Computed values

DFT-r2SCAN gives SrPbHgO2Cl2 in Cm a shear elastic modulus of 16.0 GPa, a tensile modulus of 42.6 GPa, a Poisson ratio (ν) of 0.33, a D_calc of 6.43 g/cm3, an incompressibility K of 42.4 GPa and a universal elastic anisotropy index of 0.39.

DFT-r2SCAN predicts that LaWON2 in P2_1/c, no. 14 has a formation enthalpy of -1.84 eV per atom.

r²SCAN+rVV10 predicts that C18H17BrO4 in P-1, no. 2 has an E(VB) − E(VB−1) of 0.00 eV.

r²SCAN+U gives Fr3PuO4(OH)2·3H2O in C2/c, no. 15 a net magnetic moment μ of 0.05 μB/atom.

DFT-r2SCAN gives La2Ag4InAl3 in P-4m2, no. 115 a volume-normalised absorption cross-section of a small spherical particle in water over 400–700 nm of 25 μm²/μm³ and a volume-normalised absorption cross-section of a small spherical particle in water over 700–1350 nm of 6.9 μm²/μm³.

DFT-r2SCAN gives HfNbSn in P4/nmm, no. 129 an imaginary part of the dielectric constant due to interband transitions at 3 eV of 17 and an imaginary part of the dielectric constant due to interband transitions at 5 eV of 8.5.

DFT-r2SCAN predicts that Hf2ZnB2 in Cmmm, no. 65 has a density of states at the Fermi level of 0.19 per eV per atom.

DFT-r2SCAN gives LiBi2PtO6 in P2_1/c, no. 14 a closest Pt–O contact distance of 1.99 Å, a closest Li–O contact distance of 2.08 Å and a closest Bi–O contact distance of 2.28 Å.

r²SCAN+rVV10 gives Na4Y3SbTe8 in R-3m, no. 166 an EFG tensor eigenvalue V_zz for Y of -0.38 ×10²¹ V/m², an EFG asymmetry parameter η at the Y site of 0.98, an EFG tensor eigenvalue V_zz for Sb of -2.63 ×10²¹ V/m², an EFG asymmetry parameter η at the Sb site of 0.00, an unsigned quadrupole coupling constant (QCC) of Sb of 34.6 MHz and a Sb NQR frequency ν_NQR (highest line) of 10.4 MHz.

r²SCAN+rVV10 gives Ba8RhCu2 in C2/m, no. 12 a net magnetic moment μ of 0.08 μB/atom.

DFT-r2SCAN gives La3Cu4Zn4 in Immm, no. 71 a bare plasma frequency ω_pl of 4.23 eV, an rms electron group velocity at E_F of 4.85 ×10⁵ m/s, a λ × ρ_0 of 14.2 ×10⁻¹⁶ Ω m², a smallest intraband plasma frequency of 3.49 eV, a maximum plasma frequency of 4.63 eV and a ρλ along the most favorable axis of 12.0 ×10⁻¹⁶ Ω m².

DFT-r2SCAN predicts that La2RuAuN in P4/mmm has a mean Bader atomic volume of lanthanum of 21.3 Å3, a mean Bader atomic volume of ruthenium of 22.4 Å3, a mean Bader atomic volume of gold of 30.2 Å3 and a mean Bader atomic volume of nitrogen of 11.4 Å3.

DFT-r2SCAN gives SrAg2GaSn in I4mm an EFG tensor eigenvalue V_zz for Ga of 1.88 ×10²¹ V/m², an EFG asymmetry parameter η at the Ga site of 0.00, an unsigned quadrupole coupling constant (QCC) of Ga of 7.77 MHz, a Ga NQR frequency ν_NQR (highest line) of 3.89 MHz, an EFG tensor eigenvalue V_zz for Sn of 7.96 ×10²¹ V/m² and an EFG asymmetry parameter η at the Sn site of 0.00.

r²SCAN+rVV10 shifted to the HSE06 gap predicts that Tl2BiScTe4 in P2/m, no. 10 has a refractive index n for 589 nm light polarised at 8° to the c axis of 4.90, a refractive index n for 589 nm light polarised nearly normal to the b–c plane of 5.25 and an index of refraction along b at a wavelength of 589 nm of 5.38.

DFT-r2SCAN predicts that LiTaIr2 in Fm-3m, no. 225 has a density of states at the Fermi level with spin-orbit coupling of 0.04 per eV per atom and an E_coh with spin-orbit coupling of 6.14 eV per atom.

r²SCAN+U predicts that CaVF6 in P-1, no. 2 has a computed E_gap of 1.40 eV.